First-principles data

Formula & Space group & Case & Method & Remark & Total spin moment ms of the cell [μ_B] & Maximum local spin moment [μ_B] \\
\hline
rhombohedral Al4C3 & R-3m & neutral Al vacancy (site 2 of 2), 28-atom cell & HSE03 & doubtful & 0.250 & 0.045 \\